We ran r²SCAN+rVV10 on VP2S6 [R3] and found that its magnetization M is 0.11 μB per atom.
When Cs2KHfOF5 [I4mm] is calculated with hybrid DFT (HSE06), the density is 4.858 g/cc, the mean nearest-neighbour distance is 2.317 Å, the lattice parameter a is 6.571 Å, the cell parameter along the c axis is 9.410 Å and the ⟨d⟩ from the Hf site to its 6 NNs is 2.035 Å.
When Sc3Ag3Te2Se4 [C2/m] is calculated with hybrid DFT (HSE06), the lattice parameter a is 6.914 Å, the b-axis lattice constant is 11.99 Å, the cell parameter along the c axis is 6.795 Å, the density is 6.070 g/cc, the mean nearest-neighbour distance is 2.756 Å and the conventional unit cell angle β is 90.08 degrees.
We ran SG4 on Sn2PtS4Se2 [C2/m] and found that its CBM effective mass is 0.34 m_0.
We ran GW (G₀W₀@HSE06) on NaLiCrO4 [I-4] and found that its calculated smallest direct gap is 6.798 eV.
We ran DFT (r2SCAN) on Nb3W2Mo3 [Immm] ((001)-plane biaxial strain: +2%, cell clamped out of plane) (remark: doubtful) and found that its E_strained − E_unstrained is 21.93 meV atom⁻¹.
When HfW3N2 [P4mm] is calculated with hybrid DFT (HSE06), the bulk modulus is 328 GPa.
When Ag2CdSiSe3Te [Cm] (at 1.5 GPa) is calculated with DFT (PBEsol), the calculated band gap is 0.31 eV.
We ran PBEsol+DMFT on MnFe2Al [I4/mmm] and found that its largest paramagnetic-state d-shell local moment at long times is 2.358 Bohr magnetons and its maximum instantaneous local moment of a d shell is 2.812 Bohr magnetons.
When SnTiH6 [Fm-3m] is calculated with r²SCAN+SOC, the electronic density of states near the Fermi level (within about 0.2 eV) is 0.803 states/eV per atom, the maximum atom-resolved spin moment is 1.468 Bohr magnetons and the largest orbital moment magnitude on any atom is 0.065 Bohr magnetons.
We ran WC on MgZnSn2As4 [Ama2] (remark: doubtful: it includes the strain energy of another functional's geometry) and found that its formation energy per atom is -0.16 eV atom⁻¹.
When Ni5AlSe2 [I4/mmm] ((001)-plane biaxial strain: +2.25%) is calculated with DFT (LDA), the power reflection coefficient at 589 nm is 59.59 %, the refractive index at 589 nm is 2.717, the extinction coefficient k at 589 nm is 3.616, the refractive index at 193 nm is 1.766 and the extinction coefficient k at 193 nm is 1.605.
When Al2NP [R3m] is calculated with TM, the formation energy per atom is -0.64 eV atom⁻¹.
When LaY2Co2B2N3 [I4/mmm] is calculated with DFT (PBEsol), the electronic density of states near the Fermi level (within about 0.2 eV) is 0.292 states/eV per atom.
We ran optB88-vdW on Ti2PtAl3 [Cmmm] (shear strain of +1.5% between the [100] and [010] directions) and found that its electronic density of states near the Fermi level (within about 0.2 eV) is 0.674 states/eV per atom.
We ran hybrid DFT (HSE06) on Cd6S2SeTe3 [Cm] (+2% biaxial strain in the (001) plane) and found that its calculated smallest direct gap is 1.260 eV.